{"compound": "perovskite CaTiO3 with 4 Ca replaced by Sr and 4 Ti by Hf in a supercell of 8 formula units", "system": "one SQS supercell relaxed to zero stress, P1 symmetry, pseudocubic a ≤ b ≤ c", "method": "GGA-PBEsol", "remark": "not checked against measurements; the perovskite cell's tilts and polarity may come from its cation order", "greatest deviation of any interaxial angle from 90° [degrees]": 0.1}